tetragonal Ti2Sr3O6 in I4/mmm, N-on-O substitution (next to 1 Ti), N doping level: 3.33%
functional: TM
density of states within about 0.4 eV of the Fermi level: 0.331 states/eV per atom

Mg4La2PtCu in Amm2, Zn substituting for Cu, 1 in 4
functional: TM
density of states within about 0.4 eV of the Fermi level: 0.612 states/eV per atom

monoclinic ZnSnBaSb2 in Cc, neutral antisite Sn on the Zn sublattice, 30-atom supercell
functional: AM05
density of states within about 0.4 eV of the Fermi level: 0.237 states/eV per atom

rhombohedral MoNb3S7Se in R3m, neutral S vacancy (site 1 of 7), 36-atom supercell
functional: GFN1-xTB (tight binding)
density of states within about 0.4 eV of the Fermi level: 0.781 states/eV per atom

Nb3In in Pm-3n, Au substituting for In, 25% Au
functional: optB88-vdW
density of states within about 0.4 eV of the Fermi level: 1.271 states/eV per atom

ZrTiTa3Si4 in P21
functional: HSE12s
density of states within about 0.4 eV of the Fermi level: 0.301 states/eV per atom
energy of mixing from Ti2Ta3Si4 and Zr2Ta3Si4 in the P21/c structure: 5.543 meV/atom

auricupride (Cu3Au), W-on-Cu substitution, on 1 of 24 sublattice sites
functional: DFT (LDA)
density of states within about 0.4 eV of the Fermi level: 0.403 states/eV per atom

monoclinic VMo2Se6 in Cm, neutral interstitial vanadium, 27-atom supercell
functional: BEEF-vdW
density of states within about 0.4 eV of the Fermi level: 0.162 states/eV per atom
spin polarisation near the Fermi level: 39.91 %
net spin moment of the cell: 2.049 μB
largest spin moment on one atom: 2.040 μB

TiZrHf2Te8, 2D slab
functional: hybrid DFT (HSE06)
density of states within about 0.4 eV of the Fermi level: 0.215 states/eV per atom

trigonal Ti8C3P2N3 in P-3m1, S-on-P substitution, S doping level: 16.7%
functional: r2SCAN+D3(BJ)
density of states within about 0.4 eV of the Fermi level: 0.295 states/eV per atom

tetragonal PdHf2Sb3 in P-4m2, Zn-on-Pd substitution, on 1 of 4 sublattice sites
functional: DFT (r2SCAN)
density of states within about 0.4 eV of the Fermi level: 0.458 states/eV per atom

trigonal Rh9La3B2Ge in P-3m1, C-on-B substitution, C doping level: 25%
functional: SCAN
density of states within about 0.4 eV of the Fermi level: 0.491 states/eV per atom

rhombohedral TaBSe in R-3m, neutral Ta vacancy, 24-atom supercell
functional: optB88-vdW
density of states within about 0.4 eV of the Fermi level: 0.314 states/eV per atom

cubic NbO (niobium(II) oxide) in Pm-3m, Ce-on-Nb substitution, on 1 of 12 sublattice sites
functional: hybrid DFT (HSE06)
density of states within about 0.4 eV of the Fermi level: 0.279 states/eV per atom

tetragonal ZnCrZr2 in P4/mmm, Ni-on-Cr substitution, on 1 of 8 sublattice sites
functional: hybrid DFT (HSE06)
density of states within about 0.4 eV of the Fermi level: 0.532 states/eV per atom
spin polarisation near the Fermi level: -16.03 %
net spin moment of the cell: 18.11 μB
largest spin moment on one atom: 3.707 μB

RhZn2Ga in P4/mmm, neutral Zn vacancy, 32-atom cell
functional: hybrid DFT (HSE06)
density of states within about 0.4 eV of the Fermi level: 0.306 states/eV per atom

trigonal Ti6CN in P-31c, neutral C vacancy, 48-atom supercell
functional: hybrid DFT (HSE06)
remark: doubtful: the average over energy may be far from the value at the Fermi level itself, and can even change the other way
density of states within about 0.4 eV of the Fermi level: 0.519 states/eV per atom

YPd3Al2 in P63/mmc
functional: r2SCAN+SOC
density of states within about 0.4 eV of the Fermi level: 0.414 states/eV per atom

lacunar spinel GaV4Se8 in F-43m, Fe-on-vanadium substitution, Fe doping level: 25%
functional: rMS-RPBEl
density of states within about 0.4 eV of the Fermi level: 0.390 states/eV per atom
spin polarisation near the Fermi level: 34.86 %
net spin moment of the cell: 3.998 μB
largest spin moment on one atom: 1.233 μB

La2MnRh4Ge3 in P-4m2, neutral Rh vacancy (site 3 of 3), 30-atom cell
functional: hybrid DFT (HSE06)
remark: not the ground state
density of states within about 0.4 eV of the Fermi level: 0.420 states/eV per atom
spin polarisation near the Fermi level: -2.12 %
net spin moment of the cell: 12.55 μB
largest spin moment on one atom: 4.350 μB

D024 Pt3Ti, Sn-on-Ti substitution (site 2 of 2), on 1 of 8 sublattice sites
functional: DFT-PBEsol
remark: doubtful: the average over energy may be far from the value at the Fermi level itself, and can even change the other way
density of states within about 0.4 eV of the Fermi level: 0.513 states/eV per atom

GaTa2C MAX phase, Y-on-Ta substitution, on 1 of 16 sublattice sites
functional: DFT (r2SCAN)
density of states within about 0.4 eV of the Fermi level: 0.334 states/eV per atom

hexagonal NbSe2 (niobium(IV) selenide) in P63/mmc, Pt-on-Nb substitution (site 2 of 2), on 1 of 16 sublattice sites
functional: GFN1-xTB (tight binding)
remark: doubtful: it relaxed to a cell whose proportions differ from the given one's by over 8%
density of states within about 0.4 eV of the Fermi level: 0.911 states/eV per atom

tetragonal CuIr4La2P3 in P-4m2
functional: rev-vdW-DF2
density of states within about 0.4 eV of the Fermi level: 0.441 states/eV per atom

Hf4ZrTiN6 in P3, neutral Zr-on-Hf antisite (site 2 of 2), 36-atom cell
functional: MGGAC
density of states within about 0.4 eV of the Fermi level: 0.271 states/eV per atom

r-Al2Ti
functional: WC
density of states within about 0.4 eV of the Fermi level: 0.461 states/eV per atom

A15 Mo3Ge, Zr-on-Mo substitution, on 1 of 24 sublattice sites
functional: vdW-DF3-opt2
density of states within about 0.4 eV of the Fermi level: 0.504 states/eV per atom

trigonal GaMn8Ti3 in P3m1, Sc-on-Ti substitution (next to 1 Ga, 12 Mn and 3 Ti), on 1 of 9 sublattice sites
functional: DFT-PBEsol
density of states within about 0.4 eV of the Fermi level: 1.127 states/eV per atom

MgRuIn2 in Cmcm, Fe substituting for Ru, 1 in 6
functional: DFT (r2SCAN)
density of states within about 0.4 eV of the Fermi level: 0.446 states/eV per atom
spin polarisation near the Fermi level: 3.89 %
net spin moment of the cell: 3.032 μB
largest spin moment on one atom: 3.021 μB

tetragonal In2La5As in I4/mcm, neutral antisite As on the In sublattice, 32-atom supercell
functional: hybrid DFT (HSE06)
density of states within about 0.4 eV of the Fermi level: 0.763 states/eV per atom

cubic Zr3YN4 in Pm-3m
functional: hybrid DFT (HSE06)
density of states within about 0.4 eV of the Fermi level: 0.240 states/eV per atom

trigonal AlCo3Mn5Nb3 in P3m1, neutral antisite Al on the Nb sublattice (next to 3 Al, 6 Co, 6 Mn and 1 Nb), 36-atom supercell
functional: DFT-PBEsol
density of states within about 0.4 eV of the Fermi level: 1.196 states/eV per atom
spin polarisation near the Fermi level: -2.08 %
largest spin moment on one atom: 0.694 μB